## Ba₂YZrO₆ (space group No. 12), neutral V_O (5-fold site), 30-atom cell, μ_i = μ_i(pure element)
HSE06 results
remark: doubtful: it includes the strain energy of another functional's geometry
formation energy: -1.72 eV

## SnGe₉Si₆ (space group No. 160), neutral V_Si (site 4 of 6), 48-atom cell, μ_i = μ_i(pure element)
vdW-DF-cx results
remark: doubtful: it includes the strain energy of another functional's geometry
formation energy: 0.57 eV